Computed values

compound	space group	system	functional	remark	result
MoIr7	Fm-3m	Ag substituting for Ir (next to 12 Ir), 1 in 28	r2SCAN	doubtful	substitution energy 1.4 eV
scheelite-type barium tungstate	-	Gd dopant on a W site (Gd(W)), 1 of 4 replaced	TASK	-	total magnetic moment per cell 4 μB; maximum atom-resolved spin moment 6.730 μB
Co2AuSn4	R-3m	Ni dopant on a Co site (Ni(Co)), 1 of 8 replaced	LAK	-	density of states N(E) averaged over approximately EF ± 0.4 eV 0.487 states/eV per atom
NaSmTe2 (11-20) surface	R-3m	4.5 Å thick film	r2SCAN	-	total magnetic moment per atom 1.3 μ_B/atom
CsKMgPb	P21/m	Li dopant on a Mg site (Li(Mg)), 1 of 8 replaced	r2SCAN	-	unit-cell parameter a 7.111 angstrom; b-axis lattice constant 6.662 angstrom; length of lattice vector c 7.771 angstrom; mean dopant-site bond length (CN = 2) 2.817 angstrom; change in cell volume per atom -0.225 %
Ca6ZnGa	I4/mmm	neutral Ga antisite on the Zn site (Ga(Zn)), 32-atom supercell	optB88-vdW	-	density of states N(E) averaged over approximately EF ± 0.4 eV 0.854 states/eV per atom
CsLiCdO2 (010) surface	P-1	16.9 Å thick film	SCAN+rVV10	-	theoretical energy gap 1.7 eV
AgCu2AsSe2S2	Fmm2	-	HSE06	-	theoretical energy gap 0.9 eV
MgPb2SnSe4 (010) surface	C2/m	8.3 Å thick film	HSE06	-	EA 3.2 eV
In4P3Sb	P1	Se dopant on a Sb site (Se(Sb)) (site 1 of 2), 1 of 4 replaced	PET-OMat-S+D3(BJ) (machine-learned potential)	-	substitution energy -1.0 eV
Ta3Ru2Al	P4/mmm	neutral Ta vacancy (next to 4 Al, 4 Ru and 4 Ta), 24-atom cell, from the pure elements	PBEsol	-	ΔEf 2.2 eV
SrRuIrO6	P312	neutral Kr in an interstitial position (Kr(i)), relative to the pure elements, supercell of 27 atoms	r2SCAN+D3(BJ)	doubtful	ΔEf 4.4 eV
Hf2ZrGeO8	I-42m	neutral Hf interstitial, 24-atom cell, from the pure elements	LDA	doubtful: it includes the strain energy of another functional's geometry	ΔEf 2.1 eV
Ni3Bi2Se2	I213	Te dopant on a Se site (Te(Se)), 1 of 8 replaced	r2SCAN	-	density of states N(E) averaged over approximately EF ± 0.4 eV 0.335 states/eV per atom
famatinite Cu3SbS4	I-42m	Au dopant on a Sb site (Au(Sb)), 1 of 4 replaced	SevenNet-l3i5 (machine-learned potential)	-	substitution energy 1.3 eV
MnSi2 (manganese disilicide)	-	(001) thin film, approx. thickness 15 Å, Au instead of the outermost Si	PBEsol	-	total magnetic moment per atom 0.4 μ_B/atom
Sc4SbTeSeS	P2/m	-	r2SCAN	-	density of states N(E) averaged over approximately EF ± 0.4 eV 0.490 states/eV per atom; G_VRH 49.07 GPa; isotropic Young's modulus in the Voigt–Reuss–Hill (VRH) scheme 122.2 GPa; mixing enthalpy with respect to P2/m Sc4SbTeSe2 and P2/m Sc4SbTeS2 -7.330 meV/atom; Poisson's ratio (Hill) 0.245; speed of sound (longitudinal, polycrystalline) 5.345 km s⁻¹
Cd3Hg2STe4	P1	(010) surface, 9.0 Å film	vdW-DF2	doubtful: it includes the strain energy of another functional's geometry	surface energy σ 0.2 J m⁻²
Nb3WMo8 (001) surface	Immm	9.5 Å thick film	r2SCAN	-	mean nearest-neighbour (NN) spacing 2.609 angstrom; z_max − z_min of the slab's atomic positions 7.978 angstrom; shortest nearest-neighbor distance 2.430 angstrom
MgAg5Ga6	C2/m	neutral Mg antisite on the Ga site (Mg(Ga)) (site 2 of 2), relative to the pure elements, supercell of 36 atoms	r2SCAN+SOC	doubtful: it includes the strain energy of another functional's geometry	ΔEf -0.4 eV
Sc2BiO2	I4/mmm	(101) surface, 10.5 Å film	WC	-	work function φ 2.4 eV
ZrTiN	Pmmn	-	HSE06	-	density of states N(E) averaged over approximately EF ± 0.4 eV 0.508 states/eV per atom
Ti4Ru2Fe4Ir2ZnGa3	Fmm2	-	PBEsol	-	theoretical energy gap 0.0 eV
Cu4AlInS6	Cm	-	HSE06	-	density of states N(E) averaged over approximately EF ± 0.4 eV 0.406 states/eV per atom; mixing enthalpy with respect to Imm2 Cu2AlS3 and Imm2 Cu2InS3 4.575 meV/atom